With r2SCAN+rVV10, we obtain for OH on GaN(0001) covered by Cl at three-quarters of a monolayer, counted per top Ga atom (coverage 0.95 per nm², intact) (remark: the slab has an unscreened polarization field; at best metastable, as a reacted form is lower in r2SCAN+rVV10) a shortest bond from adsorbate O to surface Ga of 1.89 Å, a shortest hydrogen bond (O-H···Cl, from the adsorbate's H to the acceptor) of 2.26 Å and a largest change in O-H bond length on adsorption of 0.006 Å.